Calculated properties

S substituting for Se in wurtzite MgSe [P63mc] (6.25% S) was studied in HSE06, where its lattice constant a equals 4.216 Å, its lattice constant c equals 6.790 Å, its mean distance from the doped site to its 4 nearest neighbours equals 2.475 Å and its change in volume per atom equals -0.945 %.